Simulation summary

When the etch step F2(g) → F (on a further Si and a further Si) + F (on a further Si), with the surface's Si-Si parted (the first reaction of F2 near the Si-Si back bond of (*Si)SiF3; once the site has reacted with 2 F2; Ge in place of one of the site's Si neighbours) on Si(100)-(2×1), with one F on each dimer atom (1.18 nm² cell) is calculated with transition-state theory on r²SCAN+rVV10 (remark: this method missed its lab check on barriers; another bond may react more easily; the saddle may be that of another motion), the log10 of the rate of crossing the barrier in s⁻¹ (from the gas at 1 Torr, per free site, 25 °C) is 4.6, the log10 of the rate of crossing the barrier in s⁻¹ (from the gas at 1 Torr, per free site, 250 °C) is 4.0 and the log10 of the rate of crossing the barrier in s⁻¹ (from the gas at 1 Torr, per free site, 600 °C) is 3.8.